Computed values

Hf adatom on free-standing 1L 1H-WSe2 with one top-face Se atom exchanged for O, adsorption site on approach from below / r²SCAN+rVV10 / Bader charge of Hf 0.94 e / Hirshfeld moment of Hf 2.15 μB / net spin moment 4 μB / shortest Hf-Se distance 2.55 Å / shortest Hf-W distance 3.37 Å
F⁻-induced scission of the Zr–O bond of Zr(OSiH3)2(OH)-OSiH3 (a model cluster for Zr silicate) in water, 3 additional explicit water molecules, 1 M etchant, pathway in which the metal first binds the incoming group / PBE0-D3(BJ)/SMD//B3LYP-D4 (remark: this method missed its lab check; the metal has fewer neighbors than in many solids, so may react far more easily than its film; the metal may hold too few waters; ωB97M-V's barriers on metals are below measured ones; forms with a further bridge, which can be much lower, were left out) / Gibbs energy barrier at 25 °C (largest rise from the reactants or any minimum reached first) 47.7 kJ/mol / log10 of the Eyring rate per bond in s⁻¹ (25 °C, 1 mol/L of etchant) 4.4
CH2CHCCH adsorbed on Ir(100) / rev-vdW-DF2 / zero-point energy change on adsorption 0.05 eV / net Bader charge on the adsorbate -0.43 e / work function change on adsorption (one adsorbate per 1.19 nm²) -0.61 eV / highest harmonic wavenumber of the adsorbate 3018 cm-1
aluminum nitride (AlN), interstitial magnesium atom (Mg_i), uncharged / PBEsol (partly with r²SCAN force constants) + T-matrix (remark: not checked against measurements) / lowest resonant phonon-scattering frequency (sharp or broad, from the scattering phase shifts) 4.1 THz
a shorted capacitor of polar (Pca21) Hf0.5Zr0.5O2 (111) between Rh(111) electrodes, 6 cation planes thick, ordered alloy, fcc Rh strained to fit the film, abrupt single-domain model, polarization counted from cubic fluorite, with 1/2 O removed and 1/2 F added for each outermost cation at its top interface, polarized away from the top interface / LDA on r²SCAN+rVV10 geometries (remark: not checked against measurements) / out-of-plane electric field in the film (negative if it opposes the polarization) 2.6 MV/cm
hydroxylated cubic bixbyite In2O3(111) (3.4 bridging OH/nm²), N atom (in C4H13N2OSn; bonded to 2 C and Sn, and to In of the surface) of the adsorbed product of the step O-Sn(NMe2)3* + H2O → O-Sn(NMe2)2(OH)* + HNMe2 (earlier: Sn(NMe2)4 binds at O-H and loses NMe2 as HNMe2), 0.56 nm⁻² coverage / PBEsol ΔSCF on r²SCAN+rVV10 geometries (remark: its lab check passed, but had no case like this; the product may have lower forms) / core-level N 1s binding energy (from the vacuum level of the adsorbate-free surface, calibrated to one measured line) 402.78 eV
an As vacancy near the interface of pseudomorphic In0.5Al0.5As on In0.5Ga0.5As(001), 6.6 Å into the In0.5Ga0.5As from interface 1, at a site bonded to 2 Ga + 2 In / hybrid DFT (HSE06) (remark: one site in one model; one charge is only metastable; the defect moves or rebonds away from this site; not converged with the cell's size; this method missed its lab check) / transition level above valence band of In0.5Al0.5As (-2/-3) 1.21 eV / transition level below conduction band of In0.5Al0.5As (-2/-3) 0.13 eV
otherwise H-covered diamond(110), reaction SiH2(g) → SiH2* (addition to dangling bonds; the Si atom bridges the two sites) at two bonded surface atoms (bare C and bare C), 1.07 nm² cell / r²SCAN+rVV10 (remark: not checked against measurements; a structure isn't fully relaxed) / reaction energy (from the separated reactants to the product) -3.27 eV